Computed values

[PET-MAD-S 1.6 (machine-learned potential)] InTa4 (space group C2/m, no. 12): atomic volume = 18.6 Å^3/atom
[r2SCAN meta-GGA] Mo5NbTi (010) (space group Fmm2, no. 42), thickness t = 11.2 Å: density of states within about 0.2 eV of the Fermi energy = 0.896 states/eV per atom
[r2SCAN meta-GGA] Ir2SrSi2 (space group P4/nmm, no. 129): a-axis lattice constant = 4.169 Å, unit cell dimension c = 10.14 Å, ρ_calc = 9.960 g cm⁻³, mean NN distance = 2.586 Å, smallest interatomic separation = 2.426 Å
[DFT-LDA] In4Se3S (space group P1, no. 1): theoretical Eg = 0.93 eV